Calculated properties

* hexagonal Zr4AlSnN2 (P-6m2): r2SCAN average Bader volume per Zr atom 14.6 Å^3, average Bader volume per Al atom 24.2 Å^3, average Bader volume per Sn atom 26.8 Å^3, average Bader volume per N atom 12.5 Å^3
* tetragonal Ba5Sb2O2 (P4/mmm): r2SCAN+rVV10 ratio of bulk to shear moduli (K/G) 2.45, longitudinal acoustic velocity 3.49 km s⁻¹, transverse speed of sound 1.80 km s⁻¹, average elastic wave velocity v_m 2.01 km s⁻¹, θ_D 186 K, minimum lattice thermal conductivity 0.38 W/(m·K)
* orthorhombic Ti3Ni4P4 (Immm): r2SCAN Im ε_inter at ħω = 3 eV 13, Im ε_inter at ħω = 5 eV 8.7
* orthorhombic ErCoC2 (Amm2): r2SCAN bulk modulus B_0 188 GPa
* orthorhombic Hg3S2I2 (Imma): HSE06 theoretical direct band gap 2.48 eV, theoretical band gap with SOC 2.24 eV, theoretical min. direct gap (incl. SOC) 2.29 eV [experimental value: band gap = 2.25 eV (indirect)]
* orthorhombic CsZnAcF6 (Imma): r2SCAN principal EFG component V_zz at the Cs site 7.00 ×10²¹ V/m², η of the EFG at Cs 0.27, Cs quadrupolar coupling constant C_Q (absolute value) 0.581 MHz, max. NQR freq. (Cs) 0.123 MHz, principal EFG component V_zz at the Zn site 5.99 ×10²¹ V/m², η of the EFG at Zn 0.05
* orthorhombic Rh2PtSn2 (Cmc21): r2SCAN DOS at the Fermi level (SOC included) 0.43 per eV per atom
* tetragonal TiNb2Pd (P4mm): r2SCAN DOS at E_F 0.78 per eV per atom
* rhombohedral HgGa2I2 (R-3m): r2SCAN+rVV10 average Bader volume per Hg atom 28.3 Å^3, average Bader volume per Ga atom 19.7 Å^3, average Bader volume per I atom 45.9 Å^3
* monoclinic V2Cr4Ga3C3 (C2/c): r2SCAN maximum spin moment within an atomic sphere 1.47 μB, min E(other magnetic orders) − min E(altermagnetic orders) -10 meV per magnetic atom
* orthorhombic V3WFe2 (Cmmm): r2SCAN on-site magnetic moment m_W 0.38 μB
* AgBSe2 (Cc): r2SCAN m_h at 3° to [100] 0.50 m0, effective hole mass along a direction tilted 3° from the normal to the a–b plane 1.1 m0, m*_h,b 2.0 m0